DFT results

Crystal	Symmetry	System	Functional	Remark	Result
Ba5Pd2Sn	Fmmm	Sr substituting for Ba (site 3 of 3), 1 in 20	PBEsol	-	substitution energy -0.09 eV
A15 Ta$_3$Au	-	vanadium replacing Au, 1-in-8 replacement	PBEsol	-	density of states within about 0.4 eV of the Fermi level 1.010 states/eV per atom
LaZnSbO	R-3m	neutral Zn vacancy, 32-atom cell, from the pure elements	r²SCAN	doubtful	formation energy 0.80 eV
Hf4TiN4	I4/m	-	PBEsol	without LO-TO splitting	highest zone-center phonon frequency 614 cm-1
rock-salt SnSe	Fm-3m, cubic	Cu replacing Sn (CuSn), 1-in-16 replacement	HSE06	doubtful: the cells may differ in a second way, such as a distortion that only some of them made, so their differences needn't come from the stated change	substitution energy 0.33 eV
CuCd6InO8	P-42m	neutral O vacancy (next to 3 Cd and 1 Cu), 32-atom cell	r²SCAN	doubtful: it relaxed to a cell whose proportions differ from the given one's by over 8%	density of states within about 0.4 eV of the Fermi level 0.118 states/eV per atom; spin polarisation near the Fermi level -31.60 %; net spin moment of the cell 0.635 μB; largest spin moment on one atom 0.487 μB
L1₂-ordered Pt$_3$Ag (311) surface	-	t$_{film}$ = 4.8 Å	r2SCAN+SOC	-	work function 5.35 eV
Mg2RuFeO6	R3	neutral Mg vacancy (site 1 of 2), 40-atom cell, from the pure elements	SCAN+rVV10	doubtful: it includes the strain energy of another functional's geometry	formation energy 7.64 eV